Calculated properties

formula & space group & method & density [g/cm³] & energy above competing phases [meV/atom] & cohesive energy [eV/atom] & states at Fermi level [per eV per atom] \\
\hline
LaGaAl & I4_1md & r²SCAN & 5.31 & 16 & 4.13 & 0.61 \\